Computed values

With r2SCAN, we obtain for a Ni2LaSi2(1 1 2) slab (I4/mmm) (no spin) a surface energy σ of 1.43 J/m2.